Formula	Space group	System	Method	Result
ordered Hf₀.₅Zr₀.₅O₂	No. 7	nitrogen substitutional on oxygen neighboring a lanthanum substitutional on hafnium (NO–LaHf), polar o-phase, alternating Hf/Zr (001) layers, q = 0, 4-coordinate O site, defect point group C1	HSE06 at r²SCAN's lattice	bond length N-O (at the defect) 1.494 Å
beta-gallium oxide	-	nitrogen substitutional on oxygen (NO), defect charge +1, O site with coordination number 3, local symmetry Cs	PBEsol at r²SCAN's lattice	bond length N-O (at the defect) 1.530 Å
cubic scandium oxide	No. 206	nitrogen substitutional on oxygen neighboring a magnesium substitutional on scandium (NO–MgSc), charge state +1, C1 symmetry	r2SCAN	bond length N-O (at the defect) 1.406 Å; mean distance from Mg to 4 O neighbours (for the defect's Mg) 2.048 Å; net spin moment 1 μB